* InGaSb<sub>4</sub> in F222: r2SCAN+rVV10 theoretical density 5.96 g cm⁻³, signed distance to the hull of all other phases (positive above) 178 meV atom⁻¹, cohesive energy (E<sub>coh</sub>) 2.77 eV/atom, density of states at the Fermi level 0.24 per eV per atom
* YScVFe<sub>3</sub> in P6<sub>3</sub>mc: DFT (r2SCAN) maximum local magnetic moment 2.54 μ_B, magnetization 0.30 T, absolute spin polarisation at the Fermi level 25 %